DFT results

At the r²SCAN level, Y2RhPtIn4 (Amm2) shows a K_0 of 98 GPa.

At the r²SCAN+rVV10 shifted to the HSE06 gap level, C12H11N3O3 (P-1) shows a long-wavelength refractive index of 1.86, an ε_inf of 3.46, a n at 589 nm of 2.01, a long-wavelength refractive-index anisotropy of 0.642, an optical anisotropy Δn (589 nm) of 0.919 and a direct absorption edge (α = 1 μm⁻¹) of 2.87 eV.

At the r²SCAN level, Fe6NiGa2 (Immm, No. 71) shows a cell volume per atom of 12.1 Å3/atom.

At the HSE level, K5Tl3O (Cmcm) shows a theoretical E_g^dir of 0.41 eV, a theoretical SOC-corrected band gap of 0.42 eV and a theoretical SOC-corrected minimum direct gap of 0.54 eV.